Simulation summary

A Si-for-P substitution (Si$_\text{P}$) in orthorhombic AuKRbP [Ama2, No. 40] (1-in-8 replacement) was studied in LC-ωPBE, where its calculated widest band gap in the vicinity of the Fermi level equals 5.263 eV, its calculated ε(lowest unoccupied) − ε(highest occupied) equals 5.263 eV, its net magnetic moment of the simulation cell (spin only) equals 1 Bohr magnetons and its maximum site-projected spin moment equals 0.246 Bohr magnetons.

Within PBEsol+DMFT, a neutral vacancy on the Li sublattice (V$_\text{Li}$) in monoclinic Bi$_{2}$RuLiO$_{6}$ [P2$_{1}$/c, No. 14] (40-atom simulation cell) (remark: not the ground state) is found to have a largest screened d-shell local moment in the paramagnetic phase of 2.105 Bohr magnetons and a largest instantaneous d-shell magnetic moment of 2.491 Bohr magnetons.

An Al-for-Ga substitution (Al$_\text{Ga}$) in monoclinic GaY$_{4}$TeSe$_{2}$ [P2/m, No. 10] (1-in-4 replacement) was studied in HSE06, where its density of states N(E) averaged over approximately E$_{F}$ ± 0.4 eV equals 0.318 states/eV per atom.

monoclinic Ir$_{7}$Co$_{4}$Fe [P2/m, No. 10] was studied in PET-OMat-S (machine-learned potential), where its isotropic aggregate V$_{S}$ equals 2.930 km/s and its Debye temperature derived from elastic moduli equals 409.4 K.

A (0001) slab of rhombohedral Mo$_{3}$Ti$_{4}$ [R$\bar{3}$m, No. 166] (12.8 Å slab) was studied in WC, where its density of states N(E) averaged over approximately E$_{F}$ ± 0.2 eV equals 1.487 states/eV per atom.

Within r2SCAN, a neutral Ti antisite on the Ag site (Ti$_\text{Ag}$) in trigonal Al$_{3}$AgTi$_{2}$ [P3m1, No. 156] (24-atom simulation cell) is found to have an average outward breathing displacement of the defect's nearest neighbours of -0.007 Å and a max. displacement of host atoms of 0.081 Å.

Within PBEsol, BaSr2LaRuZnO8 [Amm2] (remark: doubtful: the cell and its end members may not have kept one structure) is found to have an enthalpy of mixing ΔH$_{mix}$ from the Amm2 end members Sr$_{3}$LaRuZnO$_{8}$ and Ba$_{3}$LaRuZnO$_{8}$ of 4.090 meV/atom.

Within MACE-MPA-0 (machine-learned potential), monoclinic Li$_{3}$K$_{2}$Br$_{5}$ [C2/m, No. 12] is found to have an arithmetic mean of the Voigt and Reuss shear moduli of 8.29 GPa, a modulus of elasticity (Hill average) of 21.00 GPa, an isotropic Poisson ratio (VRH) of 0.266, a v$_{L}$ (polycrystal) of 3.003 km/s, an isotropic aggregate V$_{S}$ of 1.695 km/s and a Debye temperature derived from elastic moduli of 183.4 K.

Sr4ZnIn [P4/mmm] was studied in PBEsol (remark: without LO-TO splitting), where its ω$_{max}$(Γ) equals 112 cm⁻¹.

tetragonal Pd$_{2}$AgScIn$_{2}$ [I4mm, No. 107] was studied in vdW-DF-cx (remark: doubtful: it includes the strain energy of another functional's geometry), where its formation energy equals -0.50 eV/atom.

Within HSE06, a slab cut parallel to the (101) plane of AuPt$_{4}$ (approx. thickness: 10 Å, orientation: {531} (parent cubic basis)) is found to have a density of states N(E) averaged over approximately E$_{F}$ ± 0.2 eV of 0.936 states/eV per atom.

Within r2SCAN, a Zr-for-vanadium substitution (Zr$_\text{V}$) in tetragonal Cr$_{3}$V$_{2}$ [I4/mmm, No. 139] (1-in-10 replacement) is found to have a lattice parameter along the a axis of 2.902 Å, a cell length c of 14.62 Å, a ⟨d$_{NN}$⟩ (dopant site, 8-fold coordination) of 2.605 Å and a relative change in mean atomic volume of 2.809 %.

Within PBEsol+D3(BJ), Al2GeO5 [Pnnm] is found to have a m$_{e}$* of 0.40 mₑ.

monoclinic Zn$_{3}$GeTe$_{2}$F$_{6}$ [C2, No. 5] was studied in HSE06, where its calculated widest band gap in the vicinity of the Fermi level equals 2.869 eV and its calculated ε(lowest unoccupied) − ε(highest occupied) equals 2.869 eV.

Within HSEsol, a (110) slab of tetragonal Mg$_{3}$CaSr$_{2}$ [P4/mmm, No. 123] (5.7 Å slab) (remark: doubtful: it includes the strain energy of another functional's geometry) is found to have a specific surface energy of 0.53 J m⁻².

Within LDA, a (010) slab of monoclinic CsH$_{2}$N [P2$_{1}$/m, No. 11] (10.4 Å slab) is found to have an EA of 1.26 eV.

A (001) slab of orthorhombic IrScY [Pnma, No. 62] (12.8 Å slab) was studied in HISS, where its calculated band gap equals 0.00 eV.

A Zn-for-Ir substitution (Zn$_\text{Ir}$) in A15 IrV$_{3}$ (1-in-8 replacement) was studied in r2SCAN+SOC (remark: doubtful: it includes the strain energy of another functional's geometry), where its substitutional energy equals 2.30 eV.

A (001) slab of tetragonal SnFe$_{8}$ [I4/mmm, No. 139] (5.3 Å slab) was studied in PBEsol, where its workfunction equals 4.68 eV.

W substituting for Zr in ZrTi2NiSi4 [Pm] (1 in 4) was studied in r2SCAN, where its substitutional energy equals 1.74 eV.

A (001) slab of tetragonal Sn$_{6}$Rh$_{4}$La [I$\bar{4}$2m, No. 121] (14.4 Å slab) was studied in rVV10, where its workfunction equals 4.75 eV.

Within r2SCAN, a (010)-oriented surface of Ge3SSeTe [Cm] (thickness t = 5.9 Å) is found to have an ionization potential (IP) of 4.84 eV.

Within PBEsol, a (0001) slab of hexagonal CeBr$_{3}$ (cerium bromide) [P6$_{3}$/m, No. 176] (12.9 Å slab) is found to have an EA of 4.46 eV.

Neutral interstitial B (B$_\text{i}$) in tetragonal Ru$_{2}$BaBP [I4mm, No. 107] (25-atom simulation cell) was studied in N12, where its density of states N(E) averaged over approximately E$_{F}$ ± 0.4 eV equals 0.500 states/eV per atom.